Computed values

Compound; Space group; System; Functional; Remark; Carbon-13 contact hyperfine coupling [MHz]; Axial component b of the carbon-13 hyperfine tensor (A∥ = a + 2b) [MHz]
3C-SiC; F-43m; Co on Si's site, 3C polytype, charge -1, spin 2, about D2d symmetry, nucleus: C with 4 Si at 1.88 to 1.90 Å, 4.76 Å from the atom with the most spin, mean of 4 alike; r²SCAN on HSE06 geometries; in a test radical the isotropic part was over 25% off the all-electron value; 3.81; 0.70